Task: estimate the r²SCAN result for ZrRu₆P₄ (P-6m2).
Answer: imaginary part of the dielectric constant due to interband transitions at 0.5 eV 24, imaginary part of the dielectric constant due to interband transitions at 0.75 eV 31, imaginary part of the dielectric constant due to interband transitions at 1 eV 31, imaginary part of the dielectric constant due to interband transitions at 1.25 eV 26, imaginary part of the dielectric constant due to interband transitions at 1.5 eV 27 and imaginary part of the dielectric constant due to interband transitions at 2 eV 25

Q: What does r2SCAN+rVV10 give for C₆H₈MnO₄ (C2/c)?
A: The stiffness coefficient c44 is 9.2 GPa, the stiffness coefficient c55 is 19.0 GPa, the stiffness coefficient c66 is 19.9 GPa, the stiffness coefficient c15 is 10.6 GPa, the stiffness coefficient c25 is 9.4 GPa and the stiffness coefficient c35 is 4.1 GPa.

Task: estimate the r²SCAN result for K₇BaLu₂B₁₅O₃₀ (R32).
Answer: nearest-neighbour B–O distance 1.33 Å, nearest-neighbour Lu–O distance 2.18 Å, nearest-neighbour Ba–O distance 2.67 Å and nearest-neighbour K–O distance 2.67 Å

Task: estimate the r²SCAN result for Sc₃MnIn₃Ge₂ (P-62m).
Answer: maximum local spin magnetic moment μ_spin within a sphere 3.35 Bohr magnetons